Computed values

We ran r²SCAN on B on Ga's site next to interstitial Ga in wurtzite GaN (space group P63mc) (charge 0, Cs symmetry, local vibrational mode: the 3rd highest of 4, in a phonon gap) and found that its normalized kinetic energy distribution (KED) weight in the mode for a neighboring N atom 1.32 Å away from the defect's B is 0.41, its mode kinetic energy fraction on the defect B is 0.27, its fractional contribution to the mode kinetic energy from a Ga neighbour 1.99 Å away from the B of the defect is 0.08, its fractional contribution to the mode kinetic energy from a Ga neighbour 2.01 Å away from the B of the defect is 0.06, its kinetic energy distribution (KED) fraction for one gallium atom in the vicinity of the defect is 0.06 and its angle between the c axis and the displacement of the defect B atom is 53 deg.
When a Zn atom (bonded to 4 O; 3.30 Å from the defect) at interstitial H (charge +1; as a hydroxyl; nearest metals Zn at 2.4 Å, Zn at 2.5 Å, Zn at 2.6 Å, In at 2.7 Å and Zn at 3.0 Å) in In-Zn-O in the amorphous phase (In:Zn at. ratio 1:2) is calculated with r²SCAN (remark: not checked against measurements; a learned potential made the glass; without the cell's charged background, about 0.2 eV higher per unit of positive charge; with the core hole its sign may differ), the Zn 1s BE shift (initial state only) vs. mean Zn BE of the defect-free film is -0.40 eV and the initial-state ΔBE(Zn 1s) vs. the same atom without the defect is 0.04 eV.
We ran r2SCAN ΔSCF on r2SCAN+rVV10 geometries on a C atom (in C4H10Ga; bonded to 2 H, C and Ga; one of 2 alike) of reacted GaEt3 (split into C4H10Ga (on Al and N) and C2H5 (on Al)) on bare AlN(10-10) (coverage 1.08 per nm²) (remark: its lab check passed, but had no case like this; other products may be lower) and found that its BE(C 1s) relative to E_vac of the surface prior to adsorption (single-line experimental calibration) is 289.35 eV.
We ran RPBE//rev-vdW-DF2 on the decomposition of SiH2I2* to SiHI2* + H* over silicon-terminated tetragonal MoSi2(112) with preadsorbed bromine (6.5 atoms/nm²) (slab cell with a surface area of 1.24 nm²) (remark: the surface itself rearranges; the layer has a lower arrangement that the search missed; the layer rearranges into a higher form than its reference, and a lower one may exist; the reactant is unbound in this method, so this means little) and found that its barrier height from the adsorbed reactant to the transition state is 2.53 eV.
We ran r2SCAN-D4//ωB97X-D3(BJ) on the reactant complex of the gas-phase ligand exchange Mo(CH2CHCH2)Cp(CO)2 + AlH(CH3)2 → MoHCp(CO)2 + Al(CH2CHCH2)(CH3)2 (singlet) (remark: not checked against measurements) and found that its H − H(separated reactants) at 298 K is -56.2 kJ/mol.
We ran RPBE-D3//r2SCAN+rVV10 on HBr on α-quartz SiO2(10-10) bearing 7.6 vicinal silanols per nm² (molecular adsorbate, areal density 0.76 nm⁻²) (remark: the same calculation in r2SCAN+rVV10 missed its lab check) and found that its E_slab+ads − E_slab − E_ads,free is -0.27 eV.
We ran ωB97M-V//ωB97X-D3(BJ) on the gas-phase dissociation SeH(NHtBu)⁻ (in loosely held pieces) → SeH + NHtBu⁻ (remark: not checked against measurements) and found that its dissociation energy (T = 0 K) is 1.86 eV.
We ran optB86b-vdW on a 4-layer stack of H-MoTe2 in AbA BaB AcA CaC stacking (stacking order: bottom → top, anions: uppercase) (remark: not checked against measurements; sensitive to the choice of valence shells) and found that its binding energy per pair of adjacent layers is 25.73 meV/Å^2.
When a free-standing (001) film of 6 cation layers cut from monoclinic (P21/c) Hf0.5Zr0.5O2 (Hf and Zr in alternate planes, 2×1 cell, bare, doped with 2 Sm for Hf and 1 O vacancy per 53 Å² cell, dopants in the outermost cation layer at the face with the lower vacuum level before doping) is calculated with one-shot HSE06 on r2SCAN+rVV10 orbitals and geometries (remark: not checked against measurements), the samarium dissolution energy (bixbyite Sm2O3 in, monoclinic HfO2 out) is -0.266 eV per Sm.
We ran DD-r2SCAN on N(O)-Hf(Ge) in α-quartz germanium dioxide (space group P3121, trigonal) (charge-state-specific ground-state geometry) (remark: not checked against measurements) and found that its relaxation volume ΔV_rel of the +1 charge state, Fermi energy at the valence band edge is 12.6 Å3 and its ΔV_rel (q = +1, E_F = E_C) is 20.2 Å3.
We ran r2SCAN+rVV10 on the reaction In-O + NH3 → In-NH2 + H-O of one molecule with one In-O bond in amorphous In2O3 network (at a typical 2.16 Å In–O bond (attacked In with CN = 6 to O, leaving O bound to 4 In, angles 100°, 110° and 127° to the bond), bare site without the molecule) (remark: a learned potential made the glass) and found that its partial charge of the attacked indium from Bader analysis is 1.92 e and its net atomic charge of the leaving O from Bader analysis is -1.28 e.
We ran harmonic transition-state theory on RPBE//rev-vdW-DF2 on the elementary step SiH3CH3* → SiH2CH3* + H* on NiSi(111) (Ni/Si termination, Si precoverage 2.6 nm⁻²) (slab cell with a surface area of 1.16 nm²) (remark: the reactant is unbound in this method, so this means little) and found that its decadic logarithm of the forward rate coefficient in s⁻¹ at 200 °C is 5.3, its decadic logarithm of the forward rate coefficient in s⁻¹ at 300 °C is 6.3 and its decadic logarithm of the forward rate coefficient in s⁻¹ at 400 °C is 7.0.